Simulation summary

At the PBEsol level, a (11-20)-oriented surface of BaAg2S2 (space group P-3m1) (8.6 Å thick) shows a surface energy of 0.48 J/m2.